ZrO2 (P42/nmc) by r²SCAN → calculated minimum vertical gap between the valence and conduction bands 4.71 eV [measured: ZrO2 (tetragonal, P42/nmc): smallest direct gap = 5.87 eV (film, nanostructure, 5 nm layers in Al2O3 nanolaminate, Al2O3 absorption subtracted, optical transmission and reflection)]
Li3MgGe5 (Amm2, no. 38) by r²SCAN → volume per atom 16.8 Å³ per atom
Cu11Zn4GeSe16 (R3m), wavelength: 555, thickness: 200 by r²SCAN, from the optical spectrum → free-carrier plasma frequency ωp 2.03 eV
TaW4TcS12 (Pmmn, no. 59) by HSE06+D3 → net magnetization 0.00 μB per atom
CaLaAg2O4 (P4/mmm, no. 123), wavelength: 633, thickness: 10 by GGA-PBEsol → red–green coordinate a* -5, CIELAB b* -13, chroma C* 14, solar absorptivity of a planar surface 60 %, T_vis (daylight, 10 nm thick film) 84 %, spectral width of the hyperbolic region 1.31 eV
Ga6GeAs4Se5 (C2) by r²SCAN+rVV10 → net magnetization 0.00 μB per atom
Hf2TiO6 (I41/a, no. 88) by r²SCAN → volume per atom 10.8 Å³ per atom
Mg4Ta2WAu5 (P4/mmm, no. 123) by GGA-PBEsol → mass density 13.08 g/cm³, energy relative to competing phases 45 meV atom⁻¹, D(EF) 0.40 per eV per atom
ZrNb2WO4(AsO4)4 (P4, no. 75) by r²SCAN+rVV10, without spin-orbit coupling, averaged at 300 K, over all directions → average effective mass of holes 0.62 m₀
PtGe2O6 (P42/mnm, no. 136) by r²SCAN, Reuss's bound at 300 K → r2SCAN Reuss-averaged bulk modulus at room temperature 243.3 GPa
Os4Al4Ge3 (P-4c2), (001) surface by r²SCAN → ionization energy 4.53 eV
Na16PtSn4Te12 (I23) by HSE → calculated minimum vertical gap between the valence and conduction bands 1.24 eV, mass density 4.17 g/cm³
Rb2InGaTe4 (I-42m, no. 121) by r²SCAN+rVV10 → calculated electronic band gap 1.25 eV
YAg2Zn2GaTe2O12 (I41/acd, no. 142) by r²SCAN → volume per atom 12.5 Å³ per atom
Ba3SiO(101) surface (I4/mcm, no. 140) by r²SCAN → surface energy 0.60 J/m^2
CuGaSi2As4(110) surface (Pc, no. 7) by r²SCAN → surface energy 0.70 J/m^2